| compound | system | method | remark | result |
|---|---|---|---|---|
| polar orthorhombic (Pca21) HfO2 with Sr on 3.12% of the cation sites and compensating vacancies on 1.56% of the O sites | 0% biaxially strained (111) film, disorder represented by a single Hf31SrO63 SQS, concerted polarization flip along the tetragonal pathway | HSE06 on r2SCAN+rVV10 geometries | not checked against measurements; the tetragonal structure is distorted | barrier height for polarization switching 63.7 meV per formula unit |
| polar orthorhombic (Pca21) HfO2 with Ca on 3.12% of the cation sites and compensating vacancies on 1.56% of the O sites | (111) thin film, -3% epitaxial strain, one Hf31CaO63 SQS supercell, lowest unconstrained path found for ferroelectric switching of 32 f.u. | r2SCAN+rVV10 | not checked against measurements; the path passes a structure below both polar states | barrier height for polarization switching 22.8 meV per formula unit |
| Ta- and N-doped o-Hf0.5Zr0.5O2 (Pca2₁), Ta on 6.25% of cation sites and N on 3.12% of anion sites | no applied stress, Hf15Zr15Ta2O62N2 quasirandom supercell (one configuration), homogeneous reversal via polar-spacer layer interchange | r2SCAN | not checked against measurements; another path to the same state is lower | barrier height for polarization switching 64.7 meV per formula unit |
| polar orthorhombic (Pca21) Hf0.5Zr0.5O2 with Sc on 6.25% of the cation sites and compensating vacancies on 1.56% of the O sites | (111) thin film, +3% epitaxial strain, one Hf15Zr15Sc2O63 SQS supercell, lowest unconstrained path found for ferroelectric switching of 32 f.u. | PBEsol | not checked against measurements | barrier height for polarization switching 13.8 meV per formula unit |
| Y-substituted wurtzite Al0.67Sc0.33N (8.33% cation-site substitution) | (0001) thin film, +2% epitaxial strain, one Al28Sc16Y4N48 SQS supercell, lowest unconstrained path found for ferroelectric switching of 48 f.u. | PBEsol | not checked against measurements | barrier height for polarization switching 36.4 meV per formula unit |
| wurtzite Al0.83Sc0.17N with Ga on 33.3% of the cation sites | stress-free, one quasi-random Al24Ga16Sc8N48 cell, lowest unconstrained path found for polarization reversal in 48 formula units | LDA | not checked against measurements | barrier height for polarization switching 93.8 meV per formula unit |
| wurtzite GaN with Zn on 25% of the cation sites and Si on 25% of the cation sites | stress-free, one quasi-random Ga24Zn12Si12N48 cell, uniform polarization reversal through the layered hexagonal structure | HSE06 on r2SCAN+rVV10 geometries | not checked against measurements | barrier height for polarization switching 496.1 meV per formula unit |
| polar orthorhombic (Pca21) Hf0.5Zr0.5O2 with Ga on 6.25% of the cation sites and compensating vacancies on 1.56% of the O sites | stress-free, one quasi-random Hf15Zr15Ga2O63 cell, lowest unconstrained path found for polarization reversal in 32 formula units | r2SCAN | not checked against measurements | barrier height for polarization switching 28.3 meV per formula unit |
| Y-substituted polar orthorhombic HfO2 with Y on 6.25% of cation sites, having compensating vacancies on 1.56% and uncompensated vacancies on 1.56% of its O sites | stress-free, single Hf30Y2O62 special quasirandom structure, lowest-barrier path found without constraints for polarization reversal in 32 formula units | HSE06 on r2SCAN+rVV10 geometries | not checked against measurements; a path that begins at a vacancy wasn't tried | barrier height for polarization switching 60.4 meV per formula unit |
| polar orthorhombic HfO2 (space group Pca2_1) with 12.5% of the cations replaced by Lu and 12.5% by Nb | 0 GPa, one Hf24Lu4Nb4O64 quasirandom supercell, spatially uniform +P to −P switching, cross-plane oxygen motion through Pbcm | r2SCAN+rVV10 | not checked against measurements | barrier height for polarization switching 148.4 meV per formula unit; energy difference between the reversed and initial states at fixed dopant positions 0.3 meV per formula unit; ferroelectric polarization Ps along c, half of the total reversal 2P_s 67.1 μC/cm2 |
| HfO2, polar orthorhombic phase (Pca21) | (011) film, 0% biaxial strain, homogeneous switching via the tetragonal phase | r2SCAN | not checked against measurements | barrier height for polarization switching 86.0 meV per formula unit; ferroelectric polarization Ps along c, half of the total reversal 2P_s 52.1 μC/cm2 |
| polar orthorhombic (Pca21) Hf0.5Zr0.5O2 with Ga on 6.25% of the cation sites and compensating vacancies on 1.56% of the O sites | -3% biaxially strained (001) film, disorder represented by a single Hf15Zr15Ga2O63 SQS, concerted polarization flip along the tetragonal pathway | HSE06 on r2SCAN+rVV10 geometries | not checked against measurements | barrier height for polarization switching 64.3 meV per formula unit |
| polar orthorhombic (Pca21) ZrO2 with Gd on 6.25% of the cation sites and Nb on 6.25% of the cation sites | stress-free, one quasi-random Zr28Gd2Nb2O64 cell, uniform polarization reversal with the polar and spacer layers swapping roles | LDA | not checked against measurements | barrier height for polarization switching 30.9 meV per formula unit; energy difference between the reversed and initial states at fixed dopant positions -1.7 meV per formula unit; ferroelectric polarization Ps along c, half of the total reversal 2P_s 56.1 μC/cm2 |
| polar Pca2₁ phase of ZrO2 with 6.25 cat.% Ti | (111) thin film, -3% epitaxial strain, one Zr30Ti2O64 SQS supercell, lowest unconstrained path found for ferroelectric switching of 32 f.u. | r2SCAN | not checked against measurements; the path passes a structure below both polar states | barrier height for polarization switching 14.6 meV per formula unit |
| polar orthorhombic (Pca21) HfO2 with La on 6.25% of the cation sites and compensating vacancies on 1.56% of the O sites | no applied stress, one quasirandom Hf30La2O63 supercell, single-domain homogeneous reversal by way of the T phase (P4_2/nmc) | r2SCAN | not checked against measurements; the tetragonal structure is distorted | barrier height for polarization switching 68.2 meV per formula unit; energy difference between the reversed and initial states at fixed dopant positions 46.0 meV per formula unit; ferroelectric polarization Ps along c, half of the total reversal 2P_s 46.0 μC/cm2 |
| polar orthorhombic (Pca21) ZrO2 with Ba on 3.12% of the cation sites and compensating vacancies on 1.56% of the O sites | (001) thin film, -1% epitaxial strain, one Zr31BaO63 SQS supercell, lowest unconstrained path found for ferroelectric switching of 32 f.u. | r2SCAN+rVV10 | not checked against measurements | barrier height for polarization switching 29.0 meV per formula unit |
| polar Pca2₁ phase of Hf0.5Zr0.5O2 with 6.25 cat.% Ti | (111)-oriented film at +3% epitaxial strain, biaxial, one Hf15Zr15Ti2O64 special quasirandom structure, uniform switching in which polar layers become spacers and vice versa | r2SCAN+rVV10 | not checked against measurements; another path to the same state is lower | barrier height for polarization switching 32.9 meV per formula unit |
| La-substituted wurtzite GaN (25% cation-site substitution) | stress-free, single Ga36La12N48 special quasirandom structure, lowest-barrier path found without constraints for polarization reversal in 48 formula units | PBEsol | not checked against measurements | barrier height for polarization switching 52.4 meV per formula unit |
| polar orthorhombic (Pca2_1) HfO2, Al on 12.5% of cation sites, Ce on 6.25% of cation sites, compensating O vacancies on 3.12% of O sites | 0 GPa, one Hf26Al4Ce2O62 quasirandom supercell, spatially uniform +P to −P switching, cross-plane oxygen motion through Pbcm | r2SCAN | not checked against measurements | barrier height for polarization switching 191.2 meV per formula unit; energy difference between the reversed and initial states at fixed dopant positions 3.6 meV per formula unit; ferroelectric polarization Ps along c, half of the total reversal 2P_s 85.3 μC/cm2 |
| Y-substituted wurtzite GaN (8.33% cation-site substitution) | (0001) thin film, 0% epitaxial strain, one Ga44Y4N48 SQS supercell, lowest unconstrained path found for ferroelectric switching of 48 f.u. | r2SCAN | not checked against measurements | barrier height for polarization switching 95.6 meV per formula unit |
| polar orthorhombic HfO2 (space group Pca2_1) with 3.12% of the cations replaced by Y and 3.12% by Ta | stress-free, single Hf30YTaO64 special quasirandom structure, lowest-barrier path found without constraints for polarization reversal in 32 formula units | HSE06 on r2SCAN+rVV10 geometries | not checked against measurements | barrier height for polarization switching 67.8 meV per formula unit |
| polar orthorhombic (Pca21) HfO2 with Ce on 6.25% of the cation sites, with the dopants filling adjacent cation planes in turn, normal to the polar phase's c axis | stress-free, Hf30Ce2O64 cell, uniform polarization reversal with the polar and spacer layers swapping roles | r2SCAN | not checked against measurements; another path to the same state is lower | barrier height for polarization switching 55.8 meV per formula unit |
| polar Pca2₁ phase of ZrO2 with 6.25 cat.% Ge | (001)-oriented film at -2% epitaxial strain, biaxial, one Zr30Ge2O64 special quasirandom structure, uniform switching in which polar layers become spacers and vice versa | r2SCAN | not checked against measurements | barrier height for polarization switching 20.7 meV per formula unit; energy difference between the reversed and initial states at fixed dopant positions 0.0 meV per formula unit; ferroelectric polarization Ps along c, half of the total reversal 2P_s 48.8 μC/cm2 |
| wurtzite AlN with Mg on 8.33% of the cation sites and O on 8.33% of the anion sites | stress-free, one Al44Mg4N44O4 SQS, homogeneous ferroelectric reversal along the path through the layered-hexagonal nonpolar reference | r2SCAN+rVV10 | not checked against measurements | barrier height for polarization switching 185.5 meV per formula unit; energy difference between the reversed and initial states at fixed dopant positions 0.7 meV per formula unit |
| polar orthorhombic ZrO2 (space group Pca2_1) with 6.25% of the cations replaced by Y and 6.25% by Ta | (001)-oriented film at 0% epitaxial strain, biaxial, one Zr28Y2Ta2O64 special quasirandom structure, uniform switching in which polar layers become spacers and vice versa | HSE06 on r2SCAN+rVV10 geometries | not checked against measurements | barrier height for polarization switching 34.6 meV per formula unit |
| polar Pca2₁ phase of ZrO2 with 6.25 cat.% Si | -1% biaxially strained (001) film, disorder represented by a single Zr30Si2O64 SQS, concerted polarization flip along the tetragonal pathway | r2SCAN+rVV10 | not checked against measurements | barrier height for polarization switching 31.6 meV per formula unit; energy difference between the reversed and initial states at fixed dopant positions 17.1 meV per formula unit; ferroelectric polarization Ps along c, half of the total reversal 2P_s 46.9 μC/cm2 |
| wz-GaN:Ca,Ti with 8.33% Ca and 8.33% Ti as percentages of all cation sites | stress-free, one Ga40Ca4Ti4N48 SQS, homogeneous ferroelectric reversal along the path through the layered-hexagonal nonpolar reference | HSE06 on r2SCAN+rVV10 geometries | not checked against measurements | barrier height for polarization switching 359.2 meV per formula unit |
| Pca2₁ ZrO2 with Ce on 12.5% of the cation sites, clustered on neighbouring sites | stress-free Zr28Ce4O64 supercell, uniform polarization switching through the Pbcm phase, oxygen passing through the cation planes | PBEsol | not checked against measurements | barrier height for polarization switching 137.0 meV per formula unit; energy difference between the reversed and initial states at fixed dopant positions 0.0 meV per formula unit; ferroelectric polarization Ps along c, half of the total reversal 2P_s 71.5 μC/cm2 |
| B-substituted wurtzite GaN (16.7% cation-site substitution) | (0001) epitaxial film, biaxial strain of -2%, alloy modelled by one Ga40B8N48 SQS, spatially uniform P reversal passing through hexagonal BN-like layers | LDA | not checked against measurements | barrier height for polarization switching 483.4 meV per formula unit; energy difference between the reversed and initial states at fixed dopant positions 4.1 meV per formula unit |
| polar orthorhombic (Pca21) HfO2 with Y on 3.12% of the cation sites and F on 1.56% of the anion sites | stress-free, one quasi-random Hf31YO63F cell, uniform polarization reversal with the polar and spacer layers swapping roles | HSE06 on r2SCAN+rVV10 geometries | not checked against measurements; may be too low, as this method's own top may lie elsewhere; another path to the same state is lower | barrier height for polarization switching 53.8 meV per formula unit |
| polar orthorhombic (Pca2_1) HfO2, La on 3.12% of cation sites, Al on 3.12% of cation sites, compensating O vacancies on 1.56% of O sites | stress-free, single Hf30LaAlO63 special quasirandom structure, lowest-barrier path found without constraints for polarization reversal in 32 formula units | HSE06 on r2SCAN+rVV10 geometries | not checked against measurements | barrier height for polarization switching 27.2 meV per formula unit |
| wz-GaN:Zn,Hf with 25% Zn and 25% Hf as percentages of all cation sites | stress-free, single Ga24Zn12Hf12N48 special quasirandom structure, lowest-barrier path found without constraints for polarization reversal in 48 formula units | PBEsol | not checked against measurements | barrier height for polarization switching 71.3 meV per formula unit |